c-silicon, Fe<sub>Si</sub>, charge +1, spin 3/2, about Cs symmetry, nucleus: Si with 4 Si at 2.35 to 2.38 Å, 3.92 Å from the atom with the most spin by HSE (remark: not fully relaxed; may be spin-contaminated; not a gapped ground state in this method; sensitive to the k-mesh; the isotropic part lacks core polarization) -> ²⁹Si principal hyperfine coupling constant (smallest in magnitude) -5.38 MHz, ²⁹Si principal hyperfine coupling constant (intermediate in magnitude) -5.53 MHz, largest-magnitude principal component of A(²⁹Si) -7.46 MHz